First-principles data

PBEsol gives CaNi2O4 (space group I41/a) (+3.6% biaxial strain in the (001) plane) a largest atomic spin magnetic moment of 0.649 μ_B, an E_strained − E_unstrained of 15.20 meV per atom and a ⟨σ∥⟩ (tension positive) of 6.144 GPa.
GW (G0W0 from PBE) gives NaLiSe (space group #216) ((001) in-plane biaxial strain of -2.25%) a computed band gap Eg of 4.17 eV.